DFT results

formula; symmetry; system; theory; result
AuSn2Sb; R-3m; -; EV93; N(E) within ~0.4 eV of EF 0.445 states/eV per atom
Sc3CuZn3Si2; P31m; In substituting for Si, 1 in 6; HSE06; N(E) within ~0.4 eV of EF 0.248 states/eV per atom
inverse Heusler GaNiFe2; -; Ga(Ni)^{0} center, supercell of 32 atoms; r2SCAN; "N(E) within ~0.4 eV of EF 0.469 states/eV per atom; spin polarization P close to the Fermi level -23.47 %; net magnetic moment of the simulation cell (spin only) 41.6 Bohr magnetons; maximum local spin moment 2.823 Bohr magnetons"
rhombohedral PtTe; R-3m; Al(Pt) center, site fraction 1/14; rVV10; N(E) within ~0.4 eV of EF 0.530 states/eV per atom
monoclinic Pt6RhCo2Sc3; C2/m; -; HISS; "N(E) within ~0.4 eV of EF 0.251 states/eV per atom; spin polarization P close to the Fermi level -46.32 %; maximum local spin moment 2.523 Bohr magnetons"
γ-ZrH; P42/mmc; Hf substituting for Zr, 6.25% Hf; r2SCAN; N(E) within ~0.4 eV of EF 0.486 states/eV per atom
hexagonal Ti2Hf3Sb3; P6_3/mcm; Hf(Ti)^{0} center, supercell of 32 atoms; HSE06; N(E) within ~0.4 eV of EF 0.625 states/eV per atom
monoclinic SnIn2YSe4; P2/m; Bi(Sn) center, site fraction 1/4; HSE06; N(E) within ~0.4 eV of EF 0.183 states/eV per atom
hexagonal Tl3Lu5; P6_3/mcm; V(Tl)^{0} center, supercell of 32 atoms; r²SCAN+SOC; N(E) within ~0.4 eV of EF 0.781 states/eV per atom
cubic AlCoIrMg; F-43m; Rh(Co) center, site fraction 1/8; r²SCAN+rVV10; N(E) within ~0.4 eV of EF 0.459 states/eV per atom
trigonal Ti5WC4Si2; P3m1; V(Ti)^{0} center (site 3 of 5), supercell of 48 atoms; HSE06; N(E) within ~0.4 eV of EF 0.206 states/eV per atom
CoCu2Al2; I4mm; Mn substituting for Co, 1 in 5; PBEsol; "N(E) within ~0.4 eV of EF 0.463 states/eV per atom; spin polarization P close to the Fermi level -4.86 %; net magnetic moment of the simulation cell (spin only) 4.543 Bohr magnetons; maximum local spin moment 2.951 Bohr magnetons"
Hf6CuZn5; C2/m; -; HISS; N(E) within ~0.4 eV of EF 0.434 states/eV per atom
rhombohedral FeV3Hf2; R-3m; Vac(Hf)^{0} center, supercell of 24 atoms; optB88-vdW; N(E) within ~0.4 eV of EF 1.241 states/eV per atom
Ca2AgCu3P4; P-4m2; -; TASK; N(E) within ~0.4 eV of EF 0.299 states/eV per atom
trigonal NiPtCo2Fe2; P3m1; Co(Pt)^{0} center, supercell of 36 atoms; PBEsol; "N(E) within ~0.4 eV of EF 0.803 states/eV per atom; spin polarization P close to the Fermi level -37.80 %; net magnetic moment of the simulation cell (spin only) 59.46 Bohr magnetons; maximum local spin moment 2.804 Bohr magnetons"